Q: What does PBEsol ΔSCF on HSE06 geometries give for an O atom (bonded to 1 Al at 1.77 Å, 1 Hf at 2.10 Å and 1 Zr at 2.10 Å; 4.8 Å from the defect's centre; 0.1 Å into the orthorhombic Hf0.5Zr0.5O2 from the interface) at interstitial O (charge -2; 3.4 Å into the amorphous Al2O3 from the interface) in a stack of orthorhombic Hf0.5Zr0.5O2(100)/amorphous Al2O3 stack (remark: atoms' shifts narrowly missed their lab check; one small model of the interface; the alloy is an ordered stand-in; includes a wider rearrangement of the stack; a lower structure may be missing)?
A: The change in the same atom's O 1s binding energy on introducing the defect is -0.32 eV, the initial-state component of the O 1s CLS vs. the same atom in the defect-free cell is -0.34 eV and the O 1s ΔBE, final-state part (with defect minus without, same atom) is 0.02 eV.

Task: estimate the LAK ΔSCF on r2SCAN geometries result for the O atom (of those within 4 Å) whose 1s level changes most at an O vacancy (charge 0) in amorphous In-Zn oxide (In:Zn = 5:1) (remark: not checked against measurements; a learned potential made the glass; most sites may ionize in a larger cell; some sites aren't minima in HSE06; some sites include a lasting rearrangement of the glass).
Answer: ΔEB(O 1s) relative to the O average in the defect-free film (mean of 21 sites) 0.03 eV, Eb(O 1s, lowest of 21 sites) − Eb(O 1s, defect-free film mean) -0.96 eV, O 1s core-level binding energy shift relative to the O average in the defect-free film (maximum over 21 sites) 0.58 eV, 1σ scatter in ΔEB(O 1s) over 21 sites 0.39 eV, mean O 1s binding-energy shift of the 3 sites coordinated by 2 In and 2 Zn, referenced to the mean for O in the defect-free film -0.02 eV and mean shift in O 1s core-electron binding energy (ΔCEBE) across the 4 sites whose first coordination shell is 3 In, measured from the O average in the defect-free film -0.50 eV

Task: estimate the r2SCAN ΔSCF on r2SCAN+rVV10 geometries result for an O atom (in C12H21O5Ti; bonded to 2 O) of the adsorbed product of the step O-Ti(C5Me5)(OMe)2* + O3 → O-Ti(OMe)2(C5Me5O3)* (earlier: Ti(C5Me5)(OMe)3 binds at O-H and loses OMe as MeOH) on (101)-oriented α-cristobalite SiO2 with a single-silanol surface concentration of 4.9 × 10¹⁴ cm⁻² (surface concentration Γ = 0.61 nm⁻²) (remark: not checked against measurements; the product may have lower forms; less sure, as electrons probably drifted into a level that the hole pulls down).
Answer: core-level O 1s binding-energy shift relative to O bonded to 2 O in gaseous O3 -7.15 eV and O 1s final-state (relaxation) shift relative to O bonded to 2 O in gas-phase O3 -2.43 eV

Task: estimate the HSE06 ΔSCF on r2SCAN+rVV10 geometries result for an O atom (bonded to Mo, and to Ga of the surface) of intact adsorbed MoO2Cl2 on bare (010) face of beta-Ga2O3 (surface concentration Γ = 0.73 nm⁻²) (remark: not checked against measurements; the surface is metastable, as it has a lower form; at best metastable, as a reacted form is lower; less sure, as electrons probably drifted into a level that the hole pulls down).
Answer: chemical shift ΔEb of the oxygen 1s binding energy relative to oxygen bonded to molybdenum in MoO2Cl2 vapour -1.46 eV

Q: What does r2SCAN ΔSCF on r2SCAN+rVV10 geometries give for an O atom (bonded to C, and to Ga of the surface) of intact adsorbed hexafluoroacetylacetone (enol) on bare GaAs(110) (coverage 0.74 per nm²) (remark: not checked against measurements)?
A: The O 1s chemical shift relative to O bonded to C in gas-phase Hhfac is -2.74 eV, the initial-state part of the O 1s shift (relative to O bonded to C in gaseous Hhfac) is -0.92 eV and the screening contribution to the O 1s CLS vs. O bonded to C in gas-phase hfacH is -1.82 eV.

Task: estimate the PBEsol ΔSCF on r2SCAN geometries result for Ba on Hf's site next to interstitial H in monoclinic HfO2 in P21/c (charge -3, on the O site with 3 Hf at 2.04 to 2.14 Å, atom: O with 2 Hf at 1.96 to 2.05 Å, 2 O at 2.37 to 2.51 Å and 1 Ba at 2.45 Å, part of the defect) (remark: such values missed their lab check).
Answer: O 1s BE shift referenced to the mean over O sites in the pristine host -1.70 eV

Task: estimate the LAK ΔSCF on r2SCAN geometries result for an O atom (of a hydroxyl; neighbours Zn at 1.94 Å (which has 4 O), In at 2.06 Å (5 O); H at 0.987 Å; 0.99 Å from the defect) at interstitial H (charge +1; as a hydroxyl; nearest metals Zn at 2.5 Å, In at 2.7 Å, Zn at 2.7 Å, In at 2.8 Å and In at 3.5 Å) in amorphous In-Ga-Zn oxide (In:Ga:Zn = 2:1:2) (remark: a learned potential made the glass; includes a lasting rearrangement of the glass; without the cell's charged background, about 0.2 eV higher per unit of positive charge).
Answer: ΔEB(O 1s) with respect to the pristine-film O average 1.64 eV

Q: What does r2SCAN ΔSCF on HSE06 geometries give for an O atom (bonded to 2 Si at 1.60 to 1.66 Å with an angle of 136°; 3.4 Å from the defect's centre; 0.6 Å into the Si from the interface) at a Si dangling bond (backed by three Si, a model of the Pb1 centre) with As in place of the Si (charge 0; 0.5 Å into the Si from the interface) in a stack of SiO2 on Si(001) (remark: atoms' shifts narrowly missed their lab check; one small model of the interface; includes this model's interface dipole)?
A: The O 1s binding energy shift relative to the average inside the defect-free amorphous SiO2 is -1.47 eV.

Task: estimate the PBEsol ΔSCF on r2SCAN geometries result for La on Al's site next to Si on Al's site in alpha-Al2O3 in R-3c (charge +1, atom: O with 1 Si at 1.81 Å and 3 Al at 1.89 to 2.07 Å, 1.8 Å from the defect) (remark: such values missed their lab check).
Answer: ΔBE(O 1s) vs. defect-free bulk 0.57 eV

Q: What does LAK ΔSCF on r2SCAN geometries give for a random atom in amorphous In-Ga-Zn oxide (In:Ga:Zn = 10:1:1) (defect-free) (remark: not checked against measurements; a learned potential made the glass)?
A: The mean shift in O 1s core-electron binding energy (ΔCEBE) across the 14 sites whose first coordination shell is 3 In, measured from the O average in the defect-free film is -0.32 eV, the mean O 1s binding-energy shift of the 7 sites coordinated by 3 In and 1 Ga, referenced to the mean for O in the defect-free film is 0.22 eV, the mean O 1s binding-energy shift of the 6 sites coordinated by 3 In and 1 Zn, referenced to the mean for O in the defect-free film is 0.22 eV, the mean shift in O 1s core-electron binding energy (ΔCEBE) across the 19 sites whose first coordination shell is 4 In, measured from the O average in the defect-free film is 0.09 eV, the ΔEB(Zn 2p) relative to the Zn average in the defect-free film (mean of 14 sites) is -0.05 eV and the Eb(Zn 2p, lowest of 14 sites) − Eb(Zn 2p, defect-free film mean) is -0.59 eV.

Task: estimate the HSE06 ΔSCF on r2SCAN geometries result for an aluminum substitutional on zirconium complexed with a lanthanum substitutional on zirconium (Al_Zr–La_Zr) in ordered Hf0.5Zr0.5O2 in Pc, No. 7 (polar orthorhombic phase, Hf and Zr in alternate (001) planes, charge -2, atom: O with 1 Al at 1.85 Å, 1 Hf at 2.03 Å and 1 La at 2.30 Å, 1.8 Å from the defect) (remark: such values missed their lab check).
Answer: O 1s binding energy shift with respect to the corresponding site in the pristine bulk -0.58 eV and O 1s BE shift referenced to the mean over O sites in the pristine host -0.82 eV

Q: What does r2SCAN ΔSCF give for an O atom (neighbours In at 2.07 Å (which has 4 O), In at 2.15 Å (6 O), In at 2.24 Å (6 O), In at 2.30 Å (6 O)) in amorphous In-Zn oxide (In:Zn = 2:1) (defect-free, quenched sample 3) (remark: not checked against measurements; a learned potential made the glass)?
A: The ΔEB(O 1s) with respect to the pristine-film O average is 0.27 eV.

Task: estimate the r2SCAN ΔSCF result for an O atom (neighbours Zn at 1.90 Å (which has 4 O), Zn at 1.92 Å (4 O), Zn at 2.02 Å (5 O), Zn at 2.16 Å (5 O); 3.2 Å from the defect) at interstitial H (charge -1; as H on metal; nearest metals Zn at 1.7 Å, Ga at 1.7 Å, Ga at 3.2 Å, Ga at 3.3 Å and Ga at 3.4 Å) in amorphous Ga-Zn oxide (Ga:Zn = 2:1) (remark: not checked against measurements; a learned potential made the glass; usually not the lowest form at this charge; includes a lasting rearrangement of the glass; without the cell's charged background, about 0.2 eV higher per unit of positive charge).
Answer: ΔEB(O 1s) with respect to the pristine-film O average -0.57 eV

Task: estimate the r2SCAN ΔSCF on r2SCAN+rVV10 geometries result for an O atom (bonded to C and Si, and to Cu of the surface; one of 2 alike) of intact adsorbed SiMe(OMe)3 on clean (111) surface of copper (surface concentration Γ = 1.14 nm⁻²) (remark: not checked against measurements; the hole is probably overscreened in this small cell).
Answer: core-level O 1s binding-energy shift (relative to O bonded to C and Si in gaseous SiMe(OMe)3, after adding the adsorbate-free surface's work function) -0.08 eV and final-state (screening) part of the O 1s shift (relative to O bonded to C and Si in gaseous SiMe(OMe)3, after adding the adsorbate-free surface's work function) -2.33 eV

Q: What does r2SCAN ΔSCF on HSE06 geometries give for an O atom (bonded to 1 Si at 1.69 Å and 3 Hf at 2.31 to 2.53 Å; 4.6 Å from the defect's centre; 1.1 Å into the amorphous HfO2 from the SiO2/HfO2 interface nearest the channel's upper face) at an O vacancy (charge +2; 0.1 Å into the amorphous SiO2 from the SiO2/HfO2 interface nearest the channel's upper face) in a stack of HfO2/SiO2/(001) Si heterostructure (remark: atoms' shifts narrowly missed their lab check; one small model of the interface; includes a wider rearrangement of the stack; a final state kept from drawing electrons into an empty level)?
A: The change in the same atom's O 1s binding energy on introducing the defect is 1.62 eV.

Q: What does r2SCAN ΔSCF on r2SCAN+rVV10 geometries give for an O atom (bonded to H and C; donating an H bond to F) of intact adsorbed acetic acid on fluorinated anatase TiO2(101), with 5.2 terminal F and 5.2 bridging F per nm² (coverage 0.86 per nm²) (remark: not checked against measurements)?
A: The O 1s BE shift (ref. O bound to H and C in AcOH gas) is 0.48 eV, the O 1s initial-state CLS relative to the O bonded to H and C in the free AcOH molecule is 2.03 eV and the final-state term of the O 1s core-level binding energy shift relative to the free AcOH molecule, O bonded to H and C is -1.55 eV.